1. atomic I adsorbed on Ni-terminated δ-Ni2Si(100) (axes b < a < c) precovered with 2.9 CH2CHCH2 per nm², 1.05 nm² cell: rev-vdW-DF2 (remark: the layer rearranges into a higher form than its reference, and a lower one may exist) minimum adsorbate–surface I–Ni distance 2.58 Å